compound  space group  method  ZrTiS6–ZrTiSe6 mixing energy (Pm endmembers as reference) [meV/atom]
ordered Zr0.5Ti0.5Se1.5S1.5  Pm  DFT-LDA  8.213